DFT results

Compound  Symmetry  Case  Functional  Remark  Substitution energy E_sub [eV]
SrHfP2O8  C2/m  Ge substituting for P, 1 in 6  PBEsol  -  5.1
Mo₂P₃  P6̄m2  selenium on the phosphorus site (6-fold site), 1 in every 21 substituted  MACE-MPA-0 (machine-learned potential)  -  1.5
Ga₂Al₃N₅  I4̄m2  tin on the aluminum site (site 1 of 2), 1 in every 15 substituted  r²SCAN+rVV10  -  5.6
Ti3NbCo8  Cm  Ta substituting for Ti (next to 12 Co and 4 Ti), 1 in 9  r²SCAN+SOC  doubtful: it includes the strain energy of another functional's geometry  0.3
In₇GaP₄As₄  Pmm2  sulfur on the arsenic site (next to 4 In), 1 in every 8 substituted  r²SCAN+D4  doubtful  -0.2
HfSnSe₂Te₂  P3m1  iodine on the tellurium site (next to 3 Sn), 1 in every 8 substituted  SevenNet-0 (machine-learned potential)  doubtful: it includes the strain energy of another functional's geometry  -0.7
Co3Ni5Ge8  Pm  Sb substituting for Ge (site 2 of 8), 1 in 16  PBEsol  -  0.4
PdNb2S6  C2/m  N substituting for S (site 1 of 3), 1 in 18  PET-OMAD-S (machine-learned potential)  doubtful: it includes the strain energy of another functional's geometry  1.9
In₂GaAs₂Sb  Pmm2  aluminum on the gallium site (next to 4 As), 1 in every 4 substituted  HSE06  -  -0.4
W₂Rh₉Ga  P4/mmm  zirconium on the tungsten site, 1 in every 8 substituted  HSE06  -  -2.0
MnSb₂S₄  P1̄  bromine on the sulfur site (site 2 of 4), 1 in every 16 substituted  LDA  not the ground state; doubtful: it includes the strain energy of another functional's geometry  0.4
MgY₄Rh₅  P4/mmm  titanium on the yttrium site (14-fold site), 1 in every 16 substituted  PBEsol  -  0.3
chalcopyrite CuBS₂  -  indium on the boron site, 1 in every 8 substituted  AM05  doubtful: it includes the strain energy of another functional's geometry  0.9
Fe₂CoPt₃Ni₂  Pmmm  aluminum on the iron site, 1 in every 8 substituted  PBEsol  -  -1.7
BaCo₂S₃  Cmcm  nitrogen on the sulfur site (4-fold site), 1 in every 12 substituted  HSE06  doubtful: it includes the strain energy of another functional's geometry  2.2
Au₂Cu₄Sn₃Bi₃  P3m1  silver on the gold site (next to 6 Bi and 2 Cu), 1 in every 6 substituted  r2SCAN  -  0.3
Hf₈C₄N₃  C2/m  titanium on the hafnium site (next to 4 C and 1 N), 1 in every 16 substituted  PBEsol  -  0.2
Mg2Zn3Se2Te3  Cm  Cu substituting for Zn (site 1 of 3), 1 in 9  PBEsol+D3  doubtful: it includes the strain energy of another functional's geometry  1.2
Ti3WZn2  P4/mmm  Au substituting for Zn, 1 in 8  PBEsol  -  -0.5
KBiO₂  C2/c  lead on the bismuth site, 1 in every 8 substituted  optB88-vdW  doubtful: it includes the strain energy of another functional's geometry  1.1
zincite (ZnO)  -  palladium on the zinc site, 1 in every 18 substituted  PBEsol  -  4.5
HfZr₂MoC₄  R3m  tantalum on the molybdenum site, 1 in every 4 substituted  PBEsol  -  -1.5
NbMo₃Se₇Te  P1  aluminum on the molybdenum site (next to 5 Se and 1 Te), 1 in every 6 substituted  rVV10  -  2.1
NaBi₂TaO₆  R3  tungsten on the tantalum site, 1 in every 4 substituted  PBEsol  -  3.5